DFT results

- monoclinic Mg3(TeO3)2Br2 (C2/m): r2SCAN+rVV10 (remark: elastically unstable) elastic constant C11 116 GPa, elastic constant C12 26.5 GPa, elastic constant C13 31.9 GPa, elastic constant C22 159 GPa, elastic constant C23 11.0 GPa, elastic constant C33 31.2 GPa